Computed values

SnGeS<sub>3</sub>, freestanding sheet, +1% in-plane biaxial strain
functional: HSE06@PBE
electron affinity: 3.41 eV

ordered HfSe<sub>0.75</sub>Te<sub>1.25</sub>, freestanding sheet, +1.5% in-plane biaxial strain
functional: r2SCAN meta-GGA
remark: doubtful
electron affinity: 4.71 eV

TiS<sub>2</sub> (titanium(IV) sulfide), freestanding sheet, +3% in-plane biaxial strain
functional: r2SCAN meta-GGA
electron affinity: 5.73 eV

GeBiSbTe4, sheet, +3.6% biaxial strain in its plane
functional: r2SCAN meta-GGA
remark: doubtful
electron affinity: 5.38 eV

AsSbSeTe<sub>2</sub>, freestanding sheet
functional: r2SCAN meta-GGA
remark: doubtful
electron affinity: 4.93 eV

CdSn<sub>5</sub>O<sub>6</sub>, freestanding sheet, -1.6% in-plane biaxial strain
functional: r²SCAN+rVV10
remark: doubtful
electron affinity: 3.44 eV

ordered BiSbS<sub>0.5</sub>Te<sub>2.5</sub>, freestanding sheet
functional: rev-vdW-DF2
electron affinity: 4.57 eV

SnS (tin(II) sulfide), freestanding sheet
functional: DFT-LDA
electron affinity: 3.43 eV

ordered W<sub>0.5</sub>Mo<sub>0.5</sub>O<sub>3</sub>, freestanding sheet
functional: HSE06 hybrid DFT
remark: doubtful
electron affinity: 6.52 eV

SnInScTe4, sheet
functional: r2SCAN meta-GGA
remark: doubtful
electron affinity: 4.75 eV

ordered Hf<sub>0.25</sub>Zr<sub>0.25</sub>Ti<sub>0.5</sub>Se<sub>2</sub>, freestanding sheet, uniaxial strain of +0.5% in the sheet plane, transverse to the shortest primitive vector
functional: r2SCAN meta-GGA
electron affinity: 5.40 eV

InS (indium monosulfide), freestanding sheet
functional: DFT (PBEsol)
electron affinity: 4.48 eV

Ge3TeSeS4, sheet, on the lattice of Sn3TeSeS4
functional: HSE06@PBE
remark: doubtful
electron affinity: 5.62 eV

ordered SnSe<sub>0.5</sub>Te<sub>0.5</sub>, freestanding sheet
functional: DFT (PBEsol)
electron affinity: 3.53 eV

ZrSe3, sheet, +2.4% biaxial strain in its plane
functional: DFT-LDA
electron affinity: 5.15 eV

Ga2TeSe, sheet
functional: HSEsol
remark: doubtful
electron affinity: 3.82 eV

FeOCl, sheet
functional: HSEsol
remark: not the ground state; doubtful: this k-mesh is coarse for a metal
electron affinity: 5.88 eV

CuCl<sub>2</sub> (cupric chloride), freestanding sheet, uniaxial strain of +1.2% in the sheet plane, transverse to the shortest primitive vector
functional: DFT (PBEsol)
electron affinity: 6.35 eV

SbTeCl, sheet
functional: DFT-LDA
remark: doubtful
electron affinity: 4.11 eV

TiSn<sub>2</sub>Se<sub>6</sub>, freestanding sheet
functional: DFT (PBEsol)
electron affinity: 5.65 eV

PbI<sub>2</sub> (lead(II) iodide), freestanding sheet
functional: DFT-LDA
electron affinity: 3.92 eV

ZnCl<sub>2</sub> (zinc dichloride), freestanding sheet
functional: r2SCAN meta-GGA
electron affinity: 2.84 eV

Hf2SSe3, sheet
functional: DFT (PBEsol)
electron affinity: 5.11 eV

ordered GeSe<sub>0.5</sub>Te<sub>0.5</sub>, freestanding sheet, uniaxially strained by +3% along a shortest lattice vector
functional: MS0
electron affinity: 3.79 eV

SnS<sub>2</sub> (tin(IV) sulfide), freestanding sheet
functional: DFT (PBEsol)
electron affinity: 5.21 eV

Sn4Se3Te, sheet, +2.25% biaxial strain in its plane
functional: HSE12s
electron affinity: 3.34 eV

YI3, sheet
functional: EV93
electron affinity: 3.25 eV

InSe, sheet
functional: r²SCAN+D3(BJ)
electron affinity: 4.28 eV

ordered BiOCl<sub>0.5</sub>Br<sub>0.5</sub>, freestanding sheet, +2% in-plane biaxial strain
functional: DFT (PBEsol)
remark: doubtful
electron affinity: 5.02 eV

PuCl<sub>3</sub> (plutonium trichloride), freestanding sheet
functional: PBEsol+U
electron affinity: 4.22 eV

SnMgSSe, freestanding sheet, +0.75% in-plane biaxial strain
functional: r2SCAN meta-GGA
remark: doubtful
electron affinity: 4.13 eV

ordered Sn<sub>0.5</sub>Ge<sub>0.5</sub>Bi<sub>2</sub>Se<sub>4</sub>, freestanding sheet, +1% in-plane biaxial strain
functional: HSEsol
remark: doubtful
electron affinity: 6.02 eV